Q: What does self-consistent phonons (a learned potential corrected by PBEsol, on DFT's structure as the potential relaxed it when warm) give for NaN3 (space group P63/mmc) (temperature: 600)?
A: The static frequency of the softest superlattice mode at 600 K from SCPH using an interatomic potential corrected to PBEsol is -12 cm⁻¹, the static frequency ω of the lowest-lying unit-cell-doubling phonon at T = 600 K by SCPH on a PBEsol-corrected potential is -12 cm⁻¹, the static frequency ω of the lowest-lying q = 0 optical phonon at T = 600 K by SCPH on a PBEsol-corrected potential is 25 cm⁻¹, the SCPH anharmonicity parameter σ at 600 K with a PBEsol-corrected interatomic potential is 0.37, the average atomic volume at 600 K calculated within SCPH on a PBEsol-corrected potential is 15.64 Å^3/atom and the vibrational Helmholtz free energy F_vib at T = 600 K from SCPH calculations with a PBEsol-corrected interatomic potential is -36.1 meV per atom.